Calculations on CrFeO6Y2(010) (No. 14) with r²SCAN+U yield a surface energy of 1.6 J/m².

Calculations on the (110) surface of La3Bi3O11 (Pn-3) with r2SCAN meta-GGA (remark: perhaps lowered by a distortion) yield a surface energy of 0.5 J/m².